C₅H₅BF₃NO in P1̄, #2 / r2SCAN+rVV10 / ΔH_f: -0.94 eV/atom
Al₄Y₂Ba₆O₁₅ in P2/c, #13 / r2SCAN shifted to the HSE06 gap / photon energy hν at the 1 per micron onset of direct absorption: 5.84 eV / computed absorption onset energy minus bandgap: 0.29 eV / photon energy hν at the 10 per micron onset of direct absorption: 6.65 eV / direct absorption coefficient at 589 nm: 0.00 per μm / η_max of an ideal 0.5 μm thick solar cell (direct transitions only): 0.0 %
OsCuLi₄O₆ in C2, #5 / r2SCAN+U / atomic volume: 9.0 Å³/atom
Cr₂CoRbO₈ in P1̄, #2 / r2SCAN+U / average QTAIM charge of Rb: 0.92 e / average QTAIM charge of Co: 1.64 e / average QTAIM charge of Cr: 2.20 e / average QTAIM charge of O: -0.87 e
SrCaLa2Ru in P4/mmm / r2SCAN / ΔH_f: -0.14 eV/atom
Bi₃SnZnLa₂ in P4̄m2, #115 / r2SCAN+rVV10 / n(La 5d) per atom summed over filled states: 2.2 / n(La 4f) per atom summed over filled states: 0.2 / E_F-referenced center of mass of the occupied La 4f partial DOS: -1.17 eV / n(Zn 3d) per atom summed over filled states: 9.9 / E_F-referenced center of mass of the occupied Zn 3d partial DOS: -7.66 eV / n(Sn 5s) per atom summed over filled states: 1.5
ABW-type AlCsSiO₄ / r2SCAN / stiffness matrix element C44: 53.0 GPa / stiffness matrix element C55: 20.8 GPa / stiffness matrix element C66: 42.1 GPa
K₂CsTeF in P4/mmm, #123 / r2SCAN+rVV10 / n(Cs 5p) per atom summed over filled states: 5.9 / cesium 5p band centre (filled states only, valence band top at zero): -8.21 eV / n(K 3p) per atom summed over filled states: 6.0 / potassium 3p band centre (filled states only, valence band top at zero): -14.21 eV / n(Te 5s) per atom summed over filled states: 1.8 / tellurium 5s band centre (filled states only, valence band top at zero): -9.13 eV
Cr₄HgCuS₈ in F4̄3m, #216 / r2SCAN / imaginary part of the interband dielectric function at 3 eV: 8.5 / imaginary part of the interband dielectric function at 5 eV: 6.4
Cu₂BaSbAs in P4/nmm, #129 / r2SCAN / n(Ba 5p) per atom summed over filled states: 6.0 / E_F-referenced center of mass of the occupied Ba 5p partial DOS: -13.33 eV / n(Cu 3d) per atom summed over filled states: 9.8 / E_F-referenced center of mass of the occupied Cu 3d partial DOS: -2.96 eV / n(Sb 5s) per atom summed over filled states: 1.7 / E_F-referenced center of mass of the occupied Sb 5s partial DOS: -9.41 eV
KSb2Se4 in P-1 / r2SCAN+rVV10 / modulus of rigidity (G): 9.5 GPa / Young's modulus of elasticity: 24.7 GPa / ν: 0.30 / mass per unit volume: 4.87 g/cm3 / bulk modulus: 16.9 GPa / universal elastic anisotropy (A_U): 7.4
K3Cr2HfSe6 in C2/m / r2SCAN+rVV10 / ΔH_f: -1.26 eV/atom
Al₄Si₂O₉HF₃ in Pc, #7 / r2SCAN / ΔH_f: -3.20 eV/atom
Bi₂Sr₃BaO in I4mm, #107 / r2SCAN+rVV10 / ΔH_f: -1.76 eV/atom
MoCuRbCl₆ in C2, #5 / r2SCAN+U+rVV10 shifted to the HSE06 gap / refractive index along the b axis at 589 nm: 1.69 / refractive index n for 589 nm light polarised at 11° to the c axis: 1.81 / refractive index for 589 nm light polarised at an angle of 15° to the a-axis: 2.27
Rb₂W₃O₁₂Te in P31c, #159 / r2SCAN / energy above the convex hull: 0.0 meV/atom / cohesive energy: 5.60 eV/atom / mass per unit volume: 6.11 g/cm3 / E_form (SOC): -2.159 eV/atom